According to HSE06, Zn3Cd5SeTe7 [Pmm2] (remark: doubtful: it includes the strain energy of another functional's geometry) has an enthalpy of mixing ΔH_mix from the Pmm2 end members Zn8SeTe7 and Cd8SeTe7 of 9.507 meV atom⁻¹.